{"formula": "Tl3Mn2USe6", "sg": "No. 12", "xc": "r2SCAN+rVV10", "average partial charge on thallium by Bader partitioning [e]": 0.54, "average partial charge on manganese by Bader partitioning [e]": 1.18, "average partial charge on uranium by Bader partitioning [e]": 1.98, "average partial charge on selenium by Bader partitioning [e]": -1.00}
{"formula": "Ni4PtSn", "sg": "No. 191", "xc": "DFT (r2SCAN)", "average partial charge on nickel by Bader partitioning [e]": 0.02, "average partial charge on platinum by Bader partitioning [e]": -0.81, "average partial charge on tin by Bader partitioning [e]": 0.74}
{"formula": "TlH2Br3", "sg": "C2/c", "xc": "r2SCAN+rVV10", "average partial charge on thallium by Bader partitioning [e]": 0.74, "average partial charge on hydrogen by Bader partitioning [e]": 0.26, "average partial charge on bromine by Bader partitioning [e]": -0.42}
{"formula": "LaNiZnN", "sg": "No. 129", "xc": "DFT (r2SCAN)", "average partial charge on lanthanum by Bader partitioning [e]": 1.77, "average partial charge on nickel by Bader partitioning [e]": -0.23, "average partial charge on zinc by Bader partitioning [e]": 0.05, "average partial charge on nitrogen by Bader partitioning [e]": -1.60}
{"formula": "YScC", "sg": "P21/m", "xc": "r2SCAN+rVV10", "average partial charge on yttrium by Bader partitioning [e]": 1.01, "average partial charge on scandium by Bader partitioning [e]": 1.41, "average partial charge on carbon by Bader partitioning [e]": -2.42}
{"formula": "Y2C", "sg": "No. 227", "xc": "DFT (r2SCAN)", "average partial charge on yttrium by Bader partitioning [e]": 1.38, "average partial charge on carbon by Bader partitioning [e]": -2.44}
{"formula": "ScMnCu4In2", "sg": "No. 123", "xc": "DFT (r2SCAN)", "average partial charge on scandium by Bader partitioning [e]": 1.50, "average partial charge on manganese by Bader partitioning [e]": 0.67, "average partial charge on copper by Bader partitioning [e]": -0.52, "average partial charge on indium by Bader partitioning [e]": -0.05}
{"formula": "Hf4Co2IrCu", "sg": "No. 166", "xc": "DFT (r2SCAN)", "average partial charge on hafnium by Bader partitioning [e]": 1.48, "average partial charge on cobalt by Bader partitioning [e]": -1.13, "average partial charge on iridium by Bader partitioning [e]": -2.43, "average partial charge on copper by Bader partitioning [e]": -1.21}
{"formula": "Ba2Co2Ge2C", "sg": "No. 2", "xc": "DFT (r2SCAN)", "average partial charge on barium by Bader partitioning [e]": 1.25, "average partial charge on cobalt by Bader partitioning [e]": -0.15, "average partial charge on germanium by Bader partitioning [e]": -0.59, "average partial charge on carbon by Bader partitioning [e]": -1.01}
{"formula": "Na2Y2ZrSe6", "sg": "No. 12", "xc": "r2SCAN+rVV10", "average partial charge on sodium by Bader partitioning [e]": 0.86, "average partial charge on yttrium by Bader partitioning [e]": 1.95, "average partial charge on zirconium by Bader partitioning [e]": 2.10, "average partial charge on selenium by Bader partitioning [e]": -1.29}
{"formula": "Ti3PtGa2", "sg": "No. 123", "xc": "DFT (r2SCAN)", "average partial charge on titanium by Bader partitioning [e]": 1.14, "average partial charge on platinum by Bader partitioning [e]": -1.43, "average partial charge on gallium by Bader partitioning [e]": -0.99}
{"formula": "Ba2ScO3F", "sg": "No. 107", "xc": "DFT (r2SCAN)", "average partial charge on barium by Bader partitioning [e]": 1.56, "average partial charge on scandium by Bader partitioning [e]": 2.04, "average partial charge on oxygen by Bader partitioning [e]": -1.43, "average partial charge on fluorine by Bader partitioning [e]": -0.87}
{"formula": "YScGe2O7", "sg": "No. 5", "xc": "DFT (r2SCAN)", "average partial charge on yttrium by Bader partitioning [e]": 2.30, "average partial charge on scandium by Bader partitioning [e]": 2.17, "average partial charge on germanium by Bader partitioning [e]": 2.50, "average partial charge on oxygen by Bader partitioning [e]": -1.35}
{"formula": "Ba2AgZn3Sn4", "sg": "No. 115", "xc": "DFT (r2SCAN)", "average partial charge on barium by Bader partitioning [e]": 1.25, "average partial charge on silver by Bader partitioning [e]": -0.43, "average partial charge on zinc by Bader partitioning [e]": -0.11, "average partial charge on tin by Bader partitioning [e]": -0.43}
{"formula": "Hf4ZnGa11", "sg": "No. 99", "xc": "DFT (r2SCAN)", "average partial charge on hafnium by Bader partitioning [e]": 1.30, "average partial charge on zinc by Bader partitioning [e]": -0.33, "average partial charge on gallium by Bader partitioning [e]": -0.44}
{"formula": "Pd2Pt6B", "sg": "No. 225", "xc": "DFT (r2SCAN)", "average partial charge on palladium by Bader partitioning [e]": 0.17, "average partial charge on platinum by Bader partitioning [e]": -0.16, "average partial charge on boron by Bader partitioning [e]": 0.59}
{"formula": "HfRhGa4", "sg": "No. 63", "xc": "DFT (r2SCAN)", "average partial charge on hafnium by Bader partitioning [e]": 1.57, "average partial charge on rhodium by Bader partitioning [e]": -1.23, "average partial charge on gallium by Bader partitioning [e]": -0.08}
{"formula": "Ni5P2", "sg": "No. 72", "xc": "DFT (r2SCAN)", "average partial charge on nickel by Bader partitioning [e]": 0.16, "average partial charge on phosphorus by Bader partitioning [e]": -0.41}
{"formula": "Mn4AuS8", "sg": "No. 216", "xc": "DFT (r2SCAN)", "average partial charge on manganese by Bader partitioning [e]": 1.34, "average partial charge on gold by Bader partitioning [e]": 0.28, "average partial charge on sulfur by Bader partitioning [e]": -0.71}
{"formula": "Cu3Sn4", "sg": "No. 166", "xc": "DFT (r2SCAN)", "average partial charge on copper by Bader partitioning [e]": -0.27, "average partial charge on tin by Bader partitioning [e]": 0.21}
{"formula": "Sc4IrCu2Al", "sg": "R-3m", "xc": "DFT (r2SCAN)", "average partial charge on scandium by Bader partitioning [e]": 1.50, "average partial charge on iridium by Bader partitioning [e]": -2.52, "average partial charge on copper by Bader partitioning [e]": -1.18, "average partial charge on aluminum by Bader partitioning [e]": -1.09}
{"formula": "PbCdOF2", "sg": "No. 63", "xc": "r2SCAN+rVV10", "average partial charge on lead by Bader partitioning [e]": 1.45, "average partial charge on cadmium by Bader partitioning [e]": 1.37, "average partial charge on oxygen by Bader partitioning [e]": -1.21, "average partial charge on fluorine by Bader partitioning [e]": -0.80}
{"formula": "Ca2YZn4Si4", "sg": "No. 71", "xc": "DFT (r2SCAN)", "average partial charge on calcium by Bader partitioning [e]": 1.39, "average partial charge on yttrium by Bader partitioning [e]": 1.66, "average partial charge on zinc by Bader partitioning [e]": -0.21, "average partial charge on silicon by Bader partitioning [e]": -0.90}
{"formula": "PdAgZn3", "sg": "No. 11", "xc": "DFT (r2SCAN)", "average partial charge on palladium by Bader partitioning [e]": -0.60, "average partial charge on silver by Bader partitioning [e]": -0.26, "average partial charge on zinc by Bader partitioning [e]": 0.29}